{"compound": "low-density a-InGaZnO4 (ρ = 4.75 g/cm³)", "system": "O atom (bonded to 3 Ga at 1.85 to 1.93 Å), defect-free, melt-quenched sample 2", "method": "LAK on r2SCAN geometries", "remark": "such values missed their lab check; a learned potential made the glass", "¹⁷O QCC (C_Q) [MHz]": 4.94}